Computed values

With r²SCAN with HSE06 band edges, we obtain for Ti at the C position (Ti_C) in zincblende carborundum (remark: a lower state may be missing; this method missed its lab check) a lowest thermodynamically stable charge state of 0.00 e.
With r²SCAN with HSE06 band edges, we obtain for a F interstitial (F_i) in triclinic hafnium zirconate (HfZrO4) (P-1) (alloy with ordered site occupancies) (remark: a lower state may be missing) a lowest thermodynamically stable charge state of -1 e.
With DD-RSH-CAM, we obtain for Fe on Ge's site in zinc-blende GeSi (F-43m) (remark: a further charge may be stable; a charge may not be stable; this method missed its lab check) a lowest thermodynamically stable charge state of -2 e.
Calculations on an Ar interstitial (Ar_i) in alpha-trisilicon tetranitride (P31c) with HSE06 (remark: the carriers may be the host's own; a lower state may be missing; a charge may not be stable; this method missed its lab check) yield a lowest thermodynamically stable charge state of -2 e.